First-principles data

According to r2SCAN meta-GGA, orthorhombic PrGeSi(001) (Imma) has a workfunction of 4.42 eV.
At the DFT (PBEsol) level, NiAs-type scandium monotelluride(10-12) (P63/mmc) shows a workfunction of 3.32 eV.
At the r2SCAN meta-GGA level, the (110) surface of Ho3Co2Al5 (P4/mbm) shows a workfunction of 3.13 eV.
At the r2SCAN meta-GGA level, monoclinic Zr2CO(100) (C2/c) shows a workfunction of 3.16 eV.
According to r2SCAN meta-GGA, tetragonal Nb3B2(111) (P4/mbm) has a workfunction of 4.35 eV. Experimentally, Nb3B2 (P4/mbm) has a work function of 3.37 eV (298 K).
At the r2SCAN meta-GGA level, the (10-14) surface of Y2PS (R-3m) shows a workfunction of 2.68 eV.
At the r2SCAN meta-GGA level, tetragonal TiAl2(001) (I41/amd) shows a workfunction of 4.32 eV.
At the r2SCAN meta-GGA level, monoclinic Sr2CaSi2N2(011) (P21/m) shows a workfunction of 2.36 eV.
According to r2SCAN meta-GGA, the (110) surface of Fe2MnGe (Fm-3m) has a workfunction of 4.43 eV.
At the r2SCAN meta-GGA level, cubic ordered PdIn0.5Al0.5(331) (Fm-3m) shows a workfunction of 4.48 eV.
According to r2SCAN meta-GGA, the (112) surface of anilite (Cu7S4) has a workfunction of 5.29 eV.
At the r2SCAN meta-GGA level, the (01-12) surface of MoB3 (R-3m) shows a workfunction of 5.37 eV.
According to r²SCAN+rVV10, tetragonal HoNiIn5(001) (P4/mmm) (non-spin-polarized) has a workfunction of 4.24 eV.
At the r2SCAN meta-GGA level, trigonal YAl2Ge2(10-13) (P-3m1) shows a workfunction of 4.11 eV.
At the r2SCAN meta-GGA level, the (10-10) surface of Zr6RuBi2 (P-62m) shows a workfunction of 3.72 eV.
At the r²SCAN+rVV10 level, the (10-2) surface of CoPt3Bi8 (P2/m) (no spin) shows a workfunction of 4.25 eV.
At the r2SCAN meta-GGA level, the (041) surface of HfCoAl2 (Cmcm) (no spin) shows a workfunction of 4.05 eV.
At the r2SCAN meta-GGA level, orthorhombic Sc2ZnN(001) (Cmcm) shows a workfunction of 3.52 eV.
At the r2SCAN meta-GGA level, the (210) surface of MnCoAs (Pnma) shows a workfunction of 4.42 eV.
According to r2SCAN meta-GGA, the (001) surface of W3Al2Si4 (C2) has a workfunction of 4.32 eV.
At the r2SCAN meta-GGA level, orthorhombic Zr12Tl3Sn(111) (Pmmm) shows a workfunction of 3.68 eV.
At the r2SCAN meta-GGA level, the (201) surface of Y4C5 (Pbam) shows a workfunction of 2.43 eV.
At the r2SCAN meta-GGA level, tetragonal Hf5Te4(210) (I4/m) shows a workfunction of 3.41 eV.
According to r²SCAN+rVV10, monoclinic Ac3Zn2Si4(40-1) (C2/m) has a workfunction of 3.44 eV.
According to r²SCAN+rVV10, orthorhombic Rb3In2As2(001) (Immm) has a workfunction of 1.54 eV.
According to r2SCAN meta-GGA, the (101) surface of VCr8 (I4/mmm) has a workfunction of 3.68 eV.
At the r2SCAN meta-GGA level, monoclinic Ti3VMo(100) (P21/m) shows a workfunction of 3.59 eV.
According to r2SCAN meta-GGA, hexagonal Sc5MgIn3(10-10) (P63/mcm) has a workfunction of 4.02 eV.
According to r2SCAN meta-GGA, the (10-14) surface of ScCu3Ga2 (P63/mmc) has a workfunction of 4.07 eV.
According to r2SCAN meta-GGA, orthorhombic ScNiSi(101) (Pnma) (non-spin-polarized) has a workfunction of 3.34 eV.
At the r2SCAN meta-GGA level, hexagonal TbPt2Cu3(20-21) (P6/mmm) shows a workfunction of 4.03 eV.
According to r2SCAN meta-GGA, double perovskite Ca2FeMoO6(10-1) has a workfunction of 4.40 eV.